First-principles data

Ge2Te3 (P-31m) / r2SCAN+rVV10 (remark: without scattering by electrons) / κ_L along a at 300 K (BTE, r2SCAN): 2.40 W/m-K / r2SCAN lattice thermal conductivity κ_L in the b direction at 300 K from the phonon Boltzmann equation: 2.40 W/m-K / c-axis phonon thermal conductivity κ_ph at T = 300 K (Boltzmann transport equation, r²SCAN meta-GGA): 0.95 W/m-K / maximum over directions of the lattice thermal conductivity (LTC) at 300 K using r²SCAN with a dispersion correction: 2.4 W/m-K